DFT results

crystal; space group; functional; result
Au4InSi3Sr2; P-4m2; DFT (r2SCAN); "interband ε2 (0.5 eV) 55; interband ε2 (0.75 eV) 26; interband ε2 (1 eV) 17; interband ε2 (1.25 eV) 15; interband ε2 (1.5 eV) 14; interband ε2 (2 eV) 16"
HfZrB4; Pmmm; DFT (r2SCAN); "interband ε2 (3 eV) 14; interband ε2 (5 eV) 8.0"
C2CaMn2; Fddd; DFT (r2SCAN); "interband ε2 (0.5 eV) 21; interband ε2 (0.75 eV) 23; interband ε2 (1 eV) 17; interband ε2 (1.25 eV) 20; interband ε2 (1.5 eV) 18; interband ε2 (2 eV) 14"
CuPtTa; P-6m2; DFT (r2SCAN); "interband ε2 (3 eV) 28; interband ε2 (5 eV) 9.7"
AuNiScZn; F-43m; DFT (r2SCAN); "interband ε2 (3 eV) 8.2; interband ε2 (5 eV) 5.0"
ScZr; Pmmn; DFT (r2SCAN); "interband ε2 (3 eV) 14; interband ε2 (5 eV) 6.1"
AsNiPd; P4/nmm; DFT (r2SCAN); "interband ε2 (3 eV) 13; interband ε2 (5 eV) 5.7"
In2Sn9Sr3; Immm; DFT (r2SCAN); "interband ε2 (0.5 eV) 100; interband ε2 (0.75 eV) 71; interband ε2 (1 eV) 54; interband ε2 (1.25 eV) 40; interband ε2 (1.5 eV) 34; interband ε2 (2 eV) 26"
HfN2Sc; P63/mmc; DFT (r2SCAN); "interband ε2 (0.5 eV) 13; interband ε2 (0.75 eV) 7.1; interband ε2 (1 eV) 4.9; interband ε2 (1.25 eV) 6.3; interband ε2 (1.5 eV) 11; interband ε2 (2 eV) 5.7"
Au2BiGe; R3m; DFT (r2SCAN); "interband ε2 (3 eV) 11; interband ε2 (5 eV) 4.5"
In2La6RhRu; R-3; DFT (r2SCAN); "interband ε2 (3 eV) 11; interband ε2 (5 eV) 7.2"
MoNb2; I4/mmm; DFT (r2SCAN); "interband ε2 (0.5 eV) 46; interband ε2 (0.75 eV) 32; interband ε2 (1 eV) 49; interband ε2 (1.25 eV) 34; interband ε2 (1.5 eV) 26; interband ε2 (2 eV) 26"
PSTe2Y4; P2/m; r2SCAN+rVV10; "interband ε2 (3 eV) 4.6; interband ε2 (5 eV) 8.6"
Al3RuZr; Pm-3m; DFT (r2SCAN); "interband ε2 (3 eV) 15; interband ε2 (5 eV) 11"
Al8Cu3Y3; Immm; DFT (r2SCAN); "interband ε2 (3 eV) 20; interband ε2 (5 eV) 7.4"
In2LaSc2; P4/mbm; DFT (r2SCAN); "interband ε2 (0.5 eV) 73; interband ε2 (0.75 eV) 38; interband ε2 (1 eV) 29; interband ε2 (1.25 eV) 26; interband ε2 (1.5 eV) 20; interband ε2 (2 eV) 19"
Sc2ZrIr9; P4/mmm; DFT (r2SCAN); "interband ε2 (3 eV) 18; interband ε2 (5 eV) 12"
Ga2Ni3; R-3m; DFT (r2SCAN); "interband ε2 (3 eV) 9.6; interband ε2 (5 eV) 9.7"
Ga2MgNi2; P4/mbm; DFT (r2SCAN); "interband ε2 (0.5 eV) 27; interband ε2 (0.75 eV) 20; interband ε2 (1 eV) 31; interband ε2 (1.25 eV) 28; interband ε2 (1.5 eV) 25; interband ε2 (2 eV) 22"
FeGa2Rh5; I4/mmm; DFT (r2SCAN); "interband ε2 (3 eV) 16; interband ε2 (5 eV) 5.9"
AuGa4Pd3Sr2; P-4m2; DFT (r2SCAN); "interband ε2 (3 eV) 4.2; interband ε2 (5 eV) 4.4"
Pt5Sc; P-62m; DFT (r2SCAN); "interband ε2 (3 eV) 17; interband ε2 (5 eV) 9.9"
Ga2Mg8Rh; C2/m; DFT (r2SCAN); "interband ε2 (0.5 eV) 63; interband ε2 (0.75 eV) 42; interband ε2 (1 eV) 31; interband ε2 (1.25 eV) 32; interband ε2 (1.5 eV) 39; interband ε2 (2 eV) 27"
CaNiSi2Zn; I-4m2; DFT (r2SCAN); "interband ε2 (0.5 eV) 29; interband ε2 (0.75 eV) 32; interband ε2 (1 eV) 22; interband ε2 (1.25 eV) 12; interband ε2 (1.5 eV) 9.1; interband ε2 (2 eV) 9.3"